Calculated properties

Crystal  Space group  Case  Method  Volume [Å³/atom]
AgTeF6  Fm-3m, #225  +1.6% equibiaxial strain in (111)  r2SCAN  20
BaCaSn3O8  Cm, #8  -  rigid-ion Morse (force field)  15